We ran PET-OMat-S (machine-learned potential) on La2Ni3MnSi4 (space group P-4m2, #115) and found that its lowest q = 0 optical phonon frequency ν_opt (minus sign if imaginary) is 98.39 cm^-1.